Calculated properties

BeCaBaN2 [Cmcm, orthorhombic] was studied in LAK (remark: doubtful: the cell and its end members may not have kept one structure), where its energy of mixing from Ba2BeN2 and Ca2BeN2 in the I4/mmm structure equals 97.48 meV/atom.